DFT results

TiVO4 (C2/m)
functional: r2SCAN+U
modulus of elasticity in shear: 62.8 GPa
E-modulus: 169 GPa
negative ratio of transverse to axial strain: 0.34
density ρ: 3.84 g/cm³
bulk modulus B: 177 GPa
universal anisotropy index (5G_V/G$_{R}$ + K$_{V}$/K$_{R}$ − 6): 0.50